Simulation summary

Q: What does HSE12 give for a nanosheet of monoclinic RhInF6 (C2/m) (3 layers)?
A: The calculated Eg (direct) is 4.734 eV.

Task: estimate the HSE06 result for the (100) surface of BaZnBiSb (I4/mmm) (4.5 Å film).
Answer: calculated Eg (direct) 0.773 eV

Q: What does HSE03 give for orthorhombic MgCa2O3 (100) (Immm) (9.7 Å film)?
A: The calculated Eg (direct) is 3.021 eV.

Q: What does r²SCAN give for orthorhombic SnMgBaAs2 (100) (Cmc2_1) (9.1 Å film)?
A: The calculated Eg (direct) is 0.652 eV.

Q: What does HSE12s give for tetragonal Na2RbSbO4 (100) (I-42m) (5.9 Å film)?
A: The calculated Eg (direct) is 4.614 eV.

Q: What does PBEsol give for Cs2NiPo2 (Immm)?
A: The calculated Eg (direct) is 0.530 eV.

Task: estimate the rev-vdW-DF2 result for a nanosheet of rhombohedral Zr3HfSe8 (R-3m) (1 layer).
Answer: calculated Eg (direct) 0.502 eV

Q: What does HSE06 give for tetragonal GaCo2Nb2Sb (I-42d)?
A: The calculated Eg (direct) is 1.257 eV.

Task: estimate the HSE06 result for orthorhombic ZnCd2S3 (010) (Pmn2_1) (12.1 Å film).
Answer: calculated Eg (direct) 2.661 eV

Task: estimate the evGW0@r2SCAN result for NaAlSe2 (I-42d).
Answer: calculated Eg (direct) 4.473 eV

Task: estimate the HISS result for a nanosheet of rhombohedral SnCu2Cl6 (R3) (2 layers).
Answer: calculated Eg (direct) 3.051 eV and hole effective mass (harmonic mean over directions) 1.595 m0

Task: estimate the HSE06 result for the (010) surface of PbCdSnTe3 (Imm2) (6.3 Å film).
Answer: calculated Eg (direct) 0.789 eV